Calculated properties

adsorbed Ta monomer at a type-B step (triangular microfacet) on Hf(0001); r2SCAN+rVV10 (remark: this method missed its lab check on metal adatoms; the adatom is metastable, as it's lower once it enters or rearranges the surface; the slab's magnetism may be an artefact); adsorption energy at the step's foot, from the free atom (negative if bound): -7.035 eV
adsorbed Al monomer at a type-B step (triangular microfacet) on Os(0001); RPBE (remark: the same calculation in r2SCAN+rVV10 missed its lab check on metal adatoms); adsorption energy at the step's foot, from the free atom (negative if bound): -4.347 eV
a single Co adatom at a B step (with a triangular microfacet) of Ni(111); r2SCAN+rVV10 (remark: this method missed its lab check on metal adatoms; the adatom is metastable, as it's lower once it enters or rearranges the surface); adsorption energy at the step's foot, from the free atom (negative if bound): -4.376 eV
single gold adatom at an A-type step, with its square microfacet, on Ru(0001); RPBE (remark: the same calculation in r2SCAN+rVV10 missed its lab check on metal adatoms); adsorption energy at the step's foot, from the free atom (negative if bound): -3.258 eV